DFT results

At the HSE06 without dispersion (on r²SCAN+rVV10's structures) level, ZrSn2S4 (space group Pbam) (scheme: MBD-FI, parts: chains) shows a binding energy of chains in HSE06 without a dispersion term of 39 meV/Å.